Computed values

Formula & Space group & Case & Functional & Surface energy of the most stable (001) termination in the Pt-rich limit [J m-2] & Work function of the most stable (001) termination in the Pt-rich limit [eV] \\
\hline
tetragonal Nb3Ir3Pt2 intermetallic & P42/n, no. 86 & face: (0 0 1), rich: Pt & r²SCAN & 1.95 & 4.37 \\